Calculated properties

Formula; Symmetry; Case; Theory; Remark; Result
near-interface O vacancy with added SH, for a-HfO2 on a-In2O3; -; 0.6 Å into the amorphous In2O3 from interface 1; r²SCAN; "one site in one model; a lower state of another sort isn't counted; a lower structure may be missing; the passivant doesn't stay bonded at the defect; includes a wider rearrangement of the stack; its depth differs with its charge; not checked against measurements"; SH binding energy referenced to the free radical (E_F at the valence band edge E_V of amorphous In2O3, positive if favorable) 4.27 eV
the aqueous conversion of [MoO2(C4H4O5)(OH)(H2O)]⁻ (distorted octahedral, singlet, ligand bound by 1 alcohol O and 1 carboxyl O, protonated at carboxyl O) to [MoO2(C4H4O5)(OH)]⁻ (trigonal bipyramidal, singlet, ligand bound by 1 alcohol O and 1 carboxyl O, protonated at carboxyl O); -; "balanced by liquid water; ligand, in any protonation state: L-malate"; PBE0-D3(BJ)/SMD//B3LYP-D4 with no outer waters; not checked against measurements; ΔG⦵ at 25 °C -9.0 kJ mol⁻¹
As2Se3 (amorphous); -; one NO molecule, at one cell's bottleneck, centred 2.4 Å from the nearest atom of the undisturbed glass, closest contact N to Se 2.61 Å; r2SCAN+rVV10; "not checked against measurements; a learned potential made the glass; the search can miss sites where the gas takes an electron or reacts"; "activation energy of permeability (peak of the lowest-barrier path across the glass, gas-phase reference) 0.44 eV; migration energy E_m (deepest site to the peak of the lowest-barrier path across the glass) 0.80 eV; ZPE correction to the activation energy of permeation 0.04 eV"
low quartz (silicon dioxide); -; hafnium-fluorine pair (Hf_{Si}–F_{i}), net spin 0 μB at charge +1 and 1 μB at charge 0, in a metastable form at charge 0; DD-r2SCAN; "it has rearranged away from the named sites; the same atoms are lower as another defect"; "E(+/0) - E_VBM 2.25 eV; E_CBM - E(+/0) 8.33 eV"
the reaction NbBr5* → NbBr4* + Br* on Si-terminated NbSi2(10-12) precovered with 5.2 I per nm²; -; 1.53 nm² cell; RPBE//rev-vdW-DF2; "the saddle has no imaginary mode on a rigid slab; the surface itself rearranges; the layer rearranges into a higher form than its reference, and a lower one may exist"; E_TS relative to the gas-phase reactant 3.18 eV
tungsten disulphide; -; W PKA, 2H polytype, bonded to 6 S, 150-atom cell at 0 K, at r2SCAN+rVV10's lattice, kicked along [-0.32 1 -0.68 -0.47], 16° from pointing at a bonded neighbour, on a line that passes 0.7 Å from the S atom 2.3 Å ahead, one trajectory after a recoil of 18.8 eV; RPBE on r2SCAN geometries; not checked against measurements; max. PE over trajectory frames (perfect lattice taken as zero) 14.90 eV
monoclinic zirconium oxide; -; nitrogen-nitrogen pair (N_{O}–N_{O}), charge +3, spin 1/2, on the O site with 3 Zr at a mean 2.09 Å and the O site with 3 Zr at a mean 2.09 Å, about C1 symmetry, nucleus: N with 1 N at 1.18 Å and 3 Zr at 2.36 to 2.86 Å, part of the defect and with the most spin, mean of 2 alike; DD-PBE0 on HSE06 geometries; -; "¹⁴N Fermi contact hyperfine constant 5.13 MHz; ¹⁴N anisotropic hyperfine constant b (A∥ = a + 2b) 21.0 MHz; quadrupolar coupling constant C_Q for nitrogen-14 4.11 MHz; atomic spin population (Voronoi partitioning) 0.386 electrons"
amorphous In-Zn oxide (In:Zn = 5:1); -; "O atom (bonded to 3 In; to 2 In and 1 Zn without the defect; 3.13 Å from the defect) at interstitial H (charge -1; as H on metal; nearest metals Zn at 1.7 Å, In at 2.2 Å, In at 2.4 Å, Zn at 3.1 Å and In at 3.1 Å)"; r²SCAN; "not checked against measurements; a learned potential made the glass; usually not the lowest form at this charge; includes a lasting rearrangement of the glass; without the cell's charged background, about 0.2 eV higher per unit of positive charge; with the core hole its sign may differ"; "O 1s BE shift (initial state only) vs. mean O BE of the defect-free film -0.02 eV; initial-state ΔBE(O 1s) vs. the same atom without the defect 0.18 eV"
substitutional P at a Si site of the coincidence interface joining Si-terminated NiSi2(111) to N-terminated TiN(111); -; substituting for Si 3.0 Å from the interface plane, one solute atom per 0.88 nm², matched at 7:12 surface cells, rotated by 10.9°, TiN strained by -2.8% and -2.8%; r²SCAN; "not checked against measurements; an idealized interface, with no sites tried inside the TiN"; ΔE_seg from a substitutional site in bulk NiSi2 (negative = attractive) -0.43 eV
molybdenum; Im-3m, #229; Zn solute atom at the (110) surface, unreconstructed, with the step along [1-11], on the vicinal (5 4 -1) surface with terraces 11.5 Å wide, one Zn per 8.1 Å of step, relative to Zn in place of a top-layer Mo atom in the terrace's middle; RPBE on rescaled PBEsol geometries; not checked against measurements; "relative energy of the solute on a step-edge Mo lattice site -0.24 eV; site energy for substitution of a top-layer Mo atom at the foot of the step 0.72 eV; site energy as a step-attached adatom (extra Mo atom referenced to the bulk) -0.22 eV; relative energy of the adatom-on-terrace configuration (additional Mo atom taken at the bulk energy per atom) 0.31 eV"
the reaction Rh(EtCp)(chd)* + O* → Rh(cyclo[CH2CHCHCHCHCH])(EtCp)* + OH* on Rh(111) precovered with 7.6 O per nm²; -; 1.57 nm² cell, chd: 1,3-cyclohexadiene; r2SCAN+rVV10//rev-vdW-DF2; "the same calculation in rev-vdW-DF2 missed its lab check on clean surfaces' barriers; the energy of spin polarization is rev-vdW-DF2's; the layer rearranges into a lower form than its reference; includes a transfer of charge that depends on the cell, and is probably overstated; the layer has a lower arrangement that the search missed; the search may have missed a lower arrangement of the layer; the slab's lower magnetic state isn't used"; E_act vs. separately adsorbed reactants 0.66 eV
Mg-doped, O-deficient Pca2_1 ZrO2 with Mg on 3.12% of cation sites and O vacancies on 1.56% (charge-compensating) plus 1.56% (uncompensated) of the O sites; -; stress-free, one quasi-random Zr31MgO62 cell, uniform polarization reversal with oxygen crossing the cation planes, through Pbcm; HSE06 on r2SCAN+rVV10 geometries; -; calculated bandgap energy (at the transition state) 2.17 eV
bare rutile SnO2(110); -; ordered monolayer of the sulfonic acid C12H26O3S (R-SO3H → RSO3* + H*, R = dodecyl, H* on a surface anion), 3.11 molecules per nm², 2 per cell; rev-vdW-DF2; "this kind of calculation missed its lab check; sensitive to the slab's thickness; such changes were mostly too negative"; ΔWF upon coating (vacuum-level offset, band bending not included) -1.49 eV
AlH2(acac) adsorbed on Al/Cu-terminated η2-CuAl(001) (axes b < c < a); -; acac: acetylacetonate; detailed balance with unit sticking on RPBE//rev-vdW-DF2; the same calculation in rev-vdW-DF2 missed its lab check on binding energies; "log10(k_d/s⁻¹) for desorption at 200 °C 8.6; log10(k_d/s⁻¹) for desorption at 300 °C 10.6; log10(k_d/s⁻¹) for desorption at 400 °C 12.0"
GaP:Se (F-43m, [Se] = 1.5×10²¹ cm⁻³, 6.25% of the P sublattice); -; periodic array of neutral dopants, at the undoped r2SCAN lattice, no spin-orbit coupling; HSE06 on r2SCAN geometries; "this method missed its lab check; the sampled k-points may miss some valleys"; "electron effective mass from the plasma frequency (undoped host in jellium, same n) 0.405 m_e; unscreened plasma frequency of the undoped host with the same number of electrons in a jellium background 2.29 eV"
m-hafnium dioxide; -; tungsten-vacancy pair (W_{Hf}–V_{Hf}), net spin 0 μB at charge 0 and 1 μB at charge -1; HISS; "one charge is never the lowest (negative U); one vibration describes it poorly; such values missed their lab check"; "1D effective phonon energy ħΩ, charge 0, 0/-1 CCD 65 meV; Huang–Rhys factor S for relaxation in charge state -1 from the geometry of charge state 0 90; 1D effective phonon energy ħΩ, charge -1, 0/-1 CCD 34 meV"
heavily doped CdTe (F-43m) with 6.25% substitution of Cd by Na ([Na] = 9.0×10²⁰ cm⁻³); -; periodic array of neutral dopants, at the undoped r2SCAN+rVV10 lattice, no spin-orbit coupling; LAK on r2SCAN geometries; the same calculation in HSE06 missed its lab check; "shift of the absorption onset to higher energy on adding as many holes to the rigid bands of the undoped host 0.373 eV; optical effective mass of the undoped host at the same hole concentration in the rigid-band approximation 0.643 m_e; unscreened free-carrier plasma energy from rigid emptying of the undoped host's valence bands to the same hole concentration 1.39 eV"
wurtzite beryllia; P6_3mc, #186; oxygen-site selenium (Se_{O}), in the growth that favours it most, with chemical potentials relative to the elements of 0 eV for Se and -4.08 eV for O; r2SCAN with HSE06 band edges; "an unsure finite-size correction; not converged with the cell's size; not checked against measurements"; defect formation energy of the +6 charge state for E_F at the valence band edge -1.76 eV
amorphous In-Ga-Zn oxide (In:Ga:Zn = 2:3:1); -; "Ga atom (bonded to 4 O; 3.81 Å from the defect) at an O vacancy holding one H (charge -1; as H on metal; the missing O was bonded to 1 In, 2 Ga and 1 Zn; nearest metals In at 1.6 Å, Ga at 2.0 Å, Ga at 2.1 Å, Zn at 2.7 Å and Ga at 3.5 Å)"; r²SCAN; "such values missed their lab check; a learned potential made the glass; it may ionize in a larger cell; metals trap two of the electrons, and in HSE06 such forms are almost never as stable as charge +1"; "nuclear quadrupole coupling constant C_Q of ⁷¹Ga -15.1 MHz; electric-field-gradient (EFG) asymmetry η 0.61"
bare W(110) facet; -; "reaction TiCl2* → TiCl* + Cl* (further dissociation; following TiCl4 → TiCl3* + Cl* and then TiCl3* → TiCl2* + Cl*; the grafted Ti is bonded to four W of the surface), 1.13 nm² cell"; r2SCAN+rVV10; -; "Bader charge on the reacting Ti atom in the transition state 1.13 e; Bader charge on the reacting Cl atom in the transition state -0.66 e"
hafnium; P6_3/mmc, #194; interstitial fluorine atom (F_{i}), under 1 bar of F2, if no compound forms; RPBE on rescaled r2SCAN geometries; "not checked against measurements; beyond the dilute limit, so only a formal value"; "log10 of the fluorine solubility (atoms per host atom) at 100 °C 36.3; log10 of the fluorine solubility (atoms per host atom) at 400 °C 18.3; log10 of the fluorine solubility (atoms per host atom) at 800 °C 10.0"
a shorted capacitor of polar (Pca21) Hf0.5Zr0.5O2 (001) between N-ended HfN(111) electrodes; -; 8 cation planes thick, ordered alloy, rock-salt HfN strained to fit the film, abrupt single-domain model, polarization counted from cubic fluorite, at the interface that the polarization points away from; r2SCAN+rVV10; "not checked against measurements; the electrode is strained by up to 5.3%; an electrode reconstructed"; "interfacial Zr–Hf contact density (Zr in the film, Hf in the electrode) 6.3 per nm²; shortest distance from a film zirconium atom to an electrode hafnium atom 3.26 Å; average Zr(film)–Hf(electrode) bond length 3.87 Å"
pristine InP(110); -; "surface P atom (bonded to 3 In, and to C of the adsorbate; 0.3 Å below the adsorbate-free surface's top heavy atom) beside reacted InMe3 (split into C2H6In (on In and P) and CH3 (on P)), coverage 0.68 per nm²"; HSE06 ΔSCF on r2SCAN+rVV10 geometries; "its lab check passed, but had no case like this; other products may be lower"; "P 2p3/2 core-level binding energy (CLBE, from the surface's pre-adsorption vacuum level, aligned to one measured peak) 133.88 eV; P 2p3/2 binding energy shift relative to the substrate peak 0.54 eV"
Co at the fcc Ir Σ9 (221)[1-10] symmetric tilt GB; -; substituting for Ir 2.4 Å from the boundary plane, one solute atom per 0.89 nm²; r²SCAN; this method missed its lab check; energy change on moving the solute from a substitutional site in bulk Ir to the segregation site 0.13 eV
boron nitride; P6_3mc, #186; wurtzite structure, in tension along [2-1-10], other stresses relaxed; r²SCAN; past the first instability in r2SCAN; "min. B-N distance at max. stress (neighbors defined at zero strain) 1.51 Å; max. B-N interatomic distance at max. stress (zero-strain neighbor list) 1.82 Å"
free-standing (101) slab of tetragonal (P42/nmc) Hf0.5Zr0.5O2 with 6 cation layers; -; indexed on a 3.6 × 3.6 × 5.2 Å cell, Hf and Zr in alternate planes, bare, doped with 1 Be for Hf and 1 O vacancy per 45 Å² cell, dopants in the outermost cation layer; r2SCAN+rVV10; "not checked against measurements; the doped film is only metastable"; "solution energy per Be, taking up wurtzite BeO and giving off monoclinic HfO2 1.056 eV per Be; change in E_vac(dopant side) − E_vac(far side) due to doping -0.07 eV"
MgO; Fm-3m; Al on Mg's site next to interstitial H, charge +1, spin 1/2, about Cs symmetry, nucleus: Mg with 1 H at 1.84 Å and 6 O at 2.03 to 2.43 Å, 1.84 Å from the atom with the most spin; HSE06; "this charge is never the stable one; the isotropic part lacks core polarization"; "²⁵Mg A-tensor eigenvalue closest to zero 0.05 MHz; ²⁵Mg A-tensor eigenvalue ranked second by absolute value 0.11 MHz; largest-magnitude principal value of the ²⁵Mg hyperfine tensor -2.83 MHz"
Si–O bond breaking mediated by two HF in the SiO2 model compound Si(OSiH3)3-OSiH3 in water; -; 3 further explicit waters, etchant at 1 mol/L, its parts already together, associative path; ωB97M-V/C-PCM//B3LYP-D4; "this method missed its lab check; in ωB97M-V/SMD it lies below a neighboring minimum, so is no barrier from that side"; Gibbs energy ΔG of transition state 2 (transfer of hydrogen) relative to the infinitely separated reactants at 25 °C 63.4 kJ mol⁻¹
4H-silicon carbide; P6_3mc, #186; silicon-site scandium paired with silicon-site vanadium, on the quasi-cubic site of Si and the quasi-cubic site of Si, net spin 1 μB at charge +1 and 0 μB at charge 0, in a metastable form at charge 0; HSE06; -; "mass-weighted atomic displacement between the relaxed +1 and 0 charge states 1.07 amu^½ Å; largest atom displacement on changing charge state, +1/0 0.14 Å"
gaseous Sn(CH2Ph)Cl3; -; name: (benzyl)trichlorotin; binary-encounter-Bethe (BEB) theory on G0W0 levels//ωB97X-D3(BJ); not checked against measurements; "Maxwellian electron-impact ionization rate coefficient at T_e = 2 eV 7.5e-16 m³/s; Maxwellian electron-impact ionization rate coefficient at T_e = 3 eV 6.3e-15 m³/s; Maxwellian electron-impact ionization rate coefficient at T_e = 5 eV 4.1e-14 m³/s; Maxwellian electron-impact ionization rate coefficient at T_e = 10 eV 2.2e-13 m³/s"
polar Pca2₁ Hf0.5Zr0.5O2 with cation-site fractions of 3.12% Al and 3.12% P; -; stress-free, one quasi-random Hf15Zr15AlPO64 cell, uniform polarization reversal with the polar and spacer layers swapping roles; r2SCAN+rVV10; "this method missed its lab check; another path to the same state is lower; real films switch at far lower fields"; "intrinsic coercive field for forward switching, from the steepest slope of the energy path 13.9 MV/cm; theoretical intrinsic coercivity from the steepest slope of the polarization-reversal path, backward 31.1 MV/cm"
SiH2 on nickel-terminated δ-Ni2Si(100) (axes b < a < c) with a pre-existing silicon coverage of 13.4 atoms per nm²; -; 1.05 nm² cell; rev-vdW-DF2; this method missed its lab check on clean surfaces; "formation energy referenced to gas-phase SiH4 and H2 -0.55 eV; adsorption energy relative to that on the clean surface (positive = destabilized) 0.68 eV"